Calculated properties

MoSi2-type CuHf2 (001) surface, film 11.2 angstroms in thickness
functional: WC
average DOS within approximately ±0.2 eV of the Fermi level: 1.794 states/eV per atom